Simulation summary

nitrogen-on-oxygen substitutional defect in InGaZnO4 (amorphous, 3 K/ps cooling), charge -1, as a nitride ion, with N bonded to Ga at 1.94 Å, Ga at 1.96 Å, Zn at 2.02 Å, In at 2.15 Å
functional: r2SCAN
remark: a learned potential made the glass
highest local vibrational mode frequency of the defect (harmonic, frozen host): 638 1/cm
Bader charge on that N atom: -1.59 e

oxygen interstitial in a-Ga2O3, charge -2, as an oxide ion, with O bonded to Ga at 1.93 Å, Ga at 2.00 Å, Ga at 2.07 Å, Ga at 2.33 Å
functional: r2SCAN
remark: a learned potential made the glass
highest local vibrational mode frequency of the defect (harmonic, frozen host): 541 1/cm
Bader charge on that O atom: -1.35 e

one N atom replacing one O atom in amorphous In-Ga-Zn oxide (In:Ga:Zn atomic ratio 1:4:1), charge -1, as a nitride ion, with N bonded to Ga at 1.80 Å, Ga at 1.84 Å, Zn at 1.87 Å
functional: r2SCAN
remark: a learned potential made the glass
highest local vibrational mode frequency of the defect (harmonic, frozen host): 786 1/cm
Bader charge on that N atom: -1.60 e

Cl-for-O substitution in amorphous In-Zn oxide with 1 In to every 3 Zn, charge +1, as a chloride ion, with Cl bonded to Zn at 2.34 Å, Zn at 2.44 Å, Zn at 2.53 Å, In at 2.81 Å
functional: r2SCAN
remark: a learned potential made the glass
highest local vibrational mode frequency of the defect (harmonic, frozen host): 256 1/cm
Bader charge on that Cl atom: -0.66 e